* monoclinic HfO2(-111), initially bare, with 0.8 HBr per nm² added, recoil ejection of H from the surface, 1.31 nm² slab at 0 K, H launched along the outward normal from 0.39 Å below the top atom, 1 bond to substrate O: r2SCAN molecular dynamics (remark: not checked against measurements) outward kinetic energy of escaped hydrogen (estimated, 5.704 eV recoil) 0.12 eV, outward kinetic energy of escaped hydrogen (estimated, 7.562 eV recoil) 2.15 eV